Q: What does HSE06 give for rhombohedral ordered Sn<sub>0.6</sub>Si<sub>0.3</sub>Ge<sub>0.1</sub> (R3m, no. 160) (at 4.5 GPa)?
A: The calculated min. direct gap is 0.305 eV.